| Compound | Symmetry | Case | observed | Method | Remark | Result |
|---|---|---|---|---|---|---|
| BaAgSb | P63/mmc | (0001) surface plane | - | r2SCAN+rVV10 | - | E_surf 0.89 J/m^2 |
| TlCdHfF7 | Cmcm | - | - | r²SCAN | - | mass density 6.53 g/cm3; decomposition energy (negative if stable) -1 meV atom⁻¹; atomisation energy per atom 4.78 eV per atom |
| germanium selenide | P63mc | - | GeSe (Pnma): cohesive energy = 642 kJ/mol (heats of formation); GeSe (orthorhombic, Pnma): density = 5.6 g/cm³ (298 K) | r2SCAN+rVV10 | - | mass density 4.10 g/cm3; decomposition energy (negative if stable) 121 meV atom⁻¹; atomisation energy per atom 3.50 eV per atom |
| niobium-doped WSe2 with a dopant concentration of 10^19.6 cm⁻³, grown at 1100 °C and anion share 0.3 | - | - | - | VASP (PBEsol) | - | log₁₀ of the valence-band hole concentration in cm⁻³ 19.60; thermal ionisation energy of the acceptor 0.0789 eV; log10 of the solid solubility limit in atoms/cm³ 21.23; supersaturation of the dopant -0.926 eV |
| Ni2Pd2Bi3Sb | Pmm2 | - | - | r²SCAN | - | magnetic moment per atom 0.00 μ_B/atom |
| Zr2AsTe2 | R-3m | - | - | r2SCAN+rVV10 | - | calculated electronic band gap 0.00 eV |
| BaAuP | P63/mmc | - | - | HSE06 | - | calculated electronic band gap 0.00 eV |
| Al3Li with 3% Ir substituted for Al | - | - | - | GGA-PBE | - | γ_APB (glide plane) 83 mJ/m²; γ_APB (cross-slip plane) 93 mJ/m²; relative change in unit-cell parameter caused by the solute -0.745 %; site-exchange energy 0.20 eV |
| lutetium niobate | Cmm2 | - | - | r2SCAN+rVV10 | - | E_form -3.36 eV per atom |
| beta-molybdenum disilicide | P6222 | - | - | LDA | - | calculated electronic band gap 0.00 eV |
| arsenic-doped CdTe with a dopant concentration of 10^18 cm⁻³, grown at 420 °C and anion share 0.2 | - | - | - | Our DFT code (r2SCAN) | - | log₁₀ of the valence-band hole concentration in cm⁻³ 17.85; thermal ionisation energy of the acceptor 0.0518 eV; log10 of the solid solubility limit in atoms/cm³ 18.84; supersaturation of the dopant -0.229 eV |
| Ba2Pd2Sn | C2/c | - | - | r²SCAN | - | mass density 7.18 g/cm3; decomposition energy (negative if stable) 44 meV atom⁻¹; atomisation energy per atom 3.83 eV per atom; density of states at the Fermi level 0.65 per eV per atom |
| Cs2Zr11NbTe8 | Cmmm | - | - | r²SCAN | - | E_form -0.88 eV per atom |
| RbK3S4 | C2 | - | - | HSE06 | - | calculated electronic band gap 3.10 eV |
| Heusler YPd2Bi | - | - | - | r²SCAN | - | volume per atom 20.5 A^3/atom |
| KSiBO4 | P63 | - | - | r²SCAN | - | volume per atom 11.7 A^3/atom |
| cesium thallium trichloride | Fm-3m | - | - | r2SCAN+rVV10 | - | magnetic moment per atom 0.00 μ_B/atom |
| Zr2Br6Cl | C2/m | - | - | vdW-DF-cx | - | volume per atom 30.7 A^3/atom |
| BaAl3 | I41/amd | - | - | r²SCAN | - | mass density 3.46 g/cm3; decomposition energy (negative if stable) 32 meV atom⁻¹; atomisation energy per atom 3.46 eV per atom; density of states at the Fermi level 0.41 per eV per atom |
| MoTe2: monolayer MoTe2 with 3 Mo added, structure 15b1d6 | - | - | - | Our DFT code (PBEsol) | - | E − E_initial 1.54 eV |
| Si: the Si(001) surface with 2 Cl and 1 O added, structure 094ca9 | - | - | - | Our DFT code (PBEsol) | - | E − E_initial -0.76 eV |
| LiCd7PdRh15O32 | R3m | - | - | G0W0 with the Wannier-Mott model (from r2SCAN) | with the binding by the Wannier-Mott model | calculated optical gap E_opt from G_0W_0 plus the Bethe-Salpeter equation 0.88 eV |
| PbLaBiO6 | P312 | - | - | G₀W₀@r2SCAN | - | calculated G₀W₀ quasiparticle band gap 3.32 eV |
| orthorhombic lanthanum tantalate | - | - | - | r²SCAN | - | magnetic moment per atom 0.00 μ_B/atom |